DFT results

Calculations on a surface Al atom (bonded to 2 F and 3 O; 1.1 Å below the adsorbate-free surface's top heavy atom) beside reacted CH2 (turned into CH2F (with F from the slab, on Al)) on (0001) face of alpha-phase Al₂O₃, fluorinated to 15.3 bridging F per nm² (adsorption density 0.73 nm⁻²) with r²SCAN on r²SCAN+rVV10 geometries (remark: other products may be lower) yield a Q_Bader of Al (ground state) of 2.51 e and a QTAIM charge of Al in the presence of the core hole, including the hole's charge of 2.85 e.
Calculations on a surface Al atom (bonded to 7 Al, and to C of the adsorbate; 0.4 Å above the adsorbate-free surface's top heavy atom; one of 2 alike) beside intact adsorbed C2H4 on bare Al(111) slab (adsorption density 0.91 nm⁻²) with r²SCAN on r²SCAN+rVV10 geometries yield a Q_Bader of Al (ground state) of 0.86 e and a QTAIM charge of Al in the presence of the core hole, including the hole's charge of -0.43 e.
Calculations on an Al atom (bonded to 6 O at 1.83 to 2.06 Å; 5.4 Å into the amorphous Al2O3 from the electrode's outer plane) in a stack of TaN(001)/a-Al₂O₃/TaN(001) stack with r2SCAN meta-GGA (remark: one small model of the interface; the stack has a lower, rebuilt form) yield a topological (Bader) charge of Al in the ground state of 2.60 e and an electron gain Δn at the core-hole site (bands within ~1 eV of E_F) of 0.06.
Calculations on an Al atom (bonded to 2 C, and to F of the surface) of intact adsorbed AlMe3 on fluorinated (-111) face of monoclinic-phase HfO₂ carrying 18.3 fluorine atoms per square nanometer (adsorption density 0.76 nm⁻²) with r²SCAN on r²SCAN+rVV10 geometries (remark: the surface is metastable, as it has a lower form; partly dissociated, with a bond stretched by over 18%; at best metastable, as a reacted form is lower; a bond of the surface opens) yield a Q_Bader of Al (ground state) of 2.31 e, a QTAIM charge of Al in the presence of the core hole, including the hole's charge of 2.36 e and a Bader electron gain ΔN of the adsorbate in response to core ionization (overestimates the transferred charge) of 0.19.
With r²SCAN on r²SCAN+rVV10 geometries, we obtain for an Al atom (in AlCl2; bonded to 2 Cl, and to 3 Co of the surface) of the adsorbed product of the step AlCl3 → AlCl2* + Cl* on bare Co(0001) slab (adsorption density 1.19 nm⁻²) (remark: the product may have lower forms) a Q_Bader of Al (ground state) of 1.86 e, a QTAIM charge of Al in the presence of the core hole, including the hole's charge of 1.03 e and a Bader electron gain ΔN of the adsorbate in response to core ionization (overestimates the transferred charge) of 1.63.
With r²SCAN on r²SCAN+rVV10 geometries, we obtain for an Al atom (in C2H6Al; bonded to 2 C, and to 2 O of the surface) of the adsorbed product of the step O-H* + AlMe3 → O-AlMe2* + CH4 on hydroxyl-covered hexagonal La₂O₃(0001) bearing 10.0 OH groups per square nanometer (adsorption density 0.83 nm⁻²) (remark: one of several forms of this termination; the surface is metastable, as it has a lower form; the product may have lower forms) a Q_Bader of Al (ground state) of 2.37 e.
Calculations on a complex of an O-on-N substitution and a Ge-on-Al substitution in aluminum nitride (q = -2) with r2SCAN meta-GGA yield an Al Bader charge averaged over 2 atoms located 2.3 Å from the center of the defect of 2.42 e, a Bader charge of one Al atom 2.4 Å from the defect center of 2.43 e, a N Bader charge averaged over 2 atoms located 2.7 Å from the center of the defect of -2.23 e, a Bader charge of one N atom 3.2 Å from the defect center of -2.38 e, a N Bader charge averaged over 2 atoms located 3.7 Å from the center of the defect of -2.42 e and an Al Bader charge averaged over 2 atoms located 3.8 Å from the center of the defect of 2.41 e.
With r2SCAN meta-GGA, we obtain for Al on Zr's site next to Ca on Zr's site in monoclinic ZrO2 (P21/c) (charge -3, atom: Al with 6 O at 1.83 to 2.12 Å, part of the defect) a QTAIM atomic charge of Al in the ground state of 2.52 e.
Calculations on an Al atom (in CH2AlCl; bonded to C and Cl, and to C of the surface) of reacted AlMe2Cl (split into CH2AlCl (on C), CH3 (on C) and H (on C)) on unpassivated diamond (100) 2×1 with symmetric dimers (adsorption density 0.99 nm⁻²) with r²SCAN on r²SCAN+rVV10 geometries (remark: other products may be lower) yield a Q_Bader of Al (ground state) of 2.24 e, a QTAIM charge of Al in the presence of the core hole, including the hole's charge of 2.18 e and a Bader electron gain ΔN of the adsorbate in response to core ionization (overestimates the transferred charge) of 0.57.
With r2SCAN meta-GGA, we obtain for an extra Al atom in amorphous Hf2Si2O5N2 (charge +1, mean over cells) (remark: a learned potential made the glass; charge or spin leaves the guest in some cells) a Bader charge on the aluminum (Al) atom before migration of 2.56 e, an initial-state total magnetic moment for migration of 0.0 μ_B, a nearest-neighbor distance of Al in the initial state of migration of 1.73 angstrom and a strain energy of the glass in the initial state of migration of 7.75 eV.
Calculations on an Al atom (bonded to C and 2 Cl, and to 3 Cu of the surface) of intact adsorbed AlMeCl2 on bare Cu(111) slab (adsorption density 1.14 nm⁻²) with r²SCAN on r²SCAN+rVV10 geometries yield a Q_Bader of Al (ground state) of 2.18 e, a QTAIM charge of Al in the presence of the core hole, including the hole's charge of 1.65 e and a Bader electron gain ΔN of the adsorbate in response to core ionization (overestimates the transferred charge) of 1.21.
Calculations on an Al atom (bonded to 3 C, and to As of the surface) of intact adsorbed AlMe3 on clean (110)-oriented GaAs surface (adsorption density 0.74 nm⁻²) with r²SCAN on r²SCAN+rVV10 geometries yield a Q_Bader of Al (ground state) of 2.22 e, a QTAIM charge of Al in the presence of the core hole, including the hole's charge of 1.94 e and a Bader electron gain ΔN of the adsorbate in response to core ionization (overestimates the transferred charge) of 0.64.
Calculations on an Al-on-Ir substitution in iridium monosilicide (#62) with r2SCAN meta-GGA yield a Bader charge on Al of 2.18 e, a local magnetic moment on Al of 0 μ_B, a relaxation volume of 3.8 Å3, a nearest Al–Si separation of 2.50 angstrom and a nearest Al–Ir separation of 2.63 angstrom.